{"compound": "Na4Se3S", "space_group": "P3m1", "method": "r2SCAN", "cell volume per atom [A^3/atom]": 24.4}
{"compound": "Cs3Rb2NpF9", "space_group": "P-3m1", "method": "r2SCAN shifted to the HSE06 gap", "refractive index perpendicular to the c axis at 589 nm": 1.44, "RI at 589 nm (along c)": 1.45}
{"compound": "molybdenum platinum boride (Mo3PtB3)", "space_group": "Cmcm, No. 63", "method": "r2SCAN", "Mo 4d partial density of states at the Fermi level per eV per Mo atom": 0.66, "Pt 5d partial density of states at the Fermi level per eV per Pt atom": 0.23, "B 2p partial density of states at the Fermi level per eV per B atom": 0.077}
{"compound": "AuICl6", "space_group": "P-1, No. 2", "method": "r2SCAN+rVV10 shifted to the HSE06 gap", "refractive index n at 36° from [010] (λ = 589 nm)": 2.36, "n (λ = 589 nm, E at 6° to a)": 2.72, "refractive index at 589 nm at 45° to the c axis": 3.55}